Calculated properties

Compound, Symmetry, System, Theory, Remark, Result
CaSn₂Te₃, Immm, -, LDA, -, electron band mass 0.13 mₑ
Pd₅Au₂Cu, Pbam, "Va_{Pd}[0] center (site 1 of 3), 32-atom host supercell, chemical potentials taken from the elemental phases", r2SCAN+SOC, doubtful: it includes the strain energy of another functional's geometry, ΔEf 1.24 eV
ZnGa₅O₈, I4̄m2, "Va_{O}[0] center (next to 4 Ga), 28-atom supercell", LDA, -, D(E) averaged from about 0.4 eV below to about 0.4 eV above EF 0.055 states/eV per atom
AgBS2, -, "(100) film, about 13 Å thick (on the ordered crystal's own axes), with Te for the outermost S", HISS, -, theoretical Eg (direct) 2.188 eV